DFT results

According to PBEsol, B₆NbZr₂ (R3̄m) has an isotropic aggregate VP of 9.481 km/s, a vt (polycrystal) of 6.033 km/s and a θD^el of 925.1 K. At the LDA level, AsPdS (P2₁3) shows a density of states within about 0.4 eV of the Fermi energy of 0.448 states/eV per atom. At the WC level, cubic CaF₃K shows a calculated lowest direct band-gap energy E_dir of 6.522 eV. Measurements on CaF3K (Pnma) find a band gap of 10.86 eV. According to PBEsol, AlIn₃N₄ (P4̄3m) has a calculated lowest direct band-gap energy E_dir of 0.546 eV. According to PET-MAD-S 1.6 (machine-learned potential), AlBPSb (P3m1) has a bulk modulus B of 86 GPa. At the PBEsol level, InN₂Sc (P4/mmm) shows an orientationally averaged effective hole mass (harmonic average) of 0.506 m_e, a Voigt–Reuss–Hill shear modulus of 121.1 GPa, a Hill Young's modulus EH of 300.9 GPa, an elastic constant C11 of 383.7 GPa and an elastic constant C12 of 82.60 GPa. At the PBEsol level, C₂TaTi (P4/mmm) shows a crystal density of 10.03 g cm⁻³, a mean nearest-neighbour distance of 2.184 Å, a lattice parameter a of 3.095 Å, a c-axis length of 4.369 Å and a mean Ti-site bond distance (CN = 6) of 2.187 Å. At the PBE level, LuS (Fm-3m) (on the lattice of LaS) shows an elastic constant C44 of 2.70 GPa, a Poisson's ratio (Voigt–Reuss–Hill average) of 0.379, an isotropic aggregate VP of 1.803 km/s, a vt (polycrystal) of 0.797 km/s and a θD^el of 90.88 K.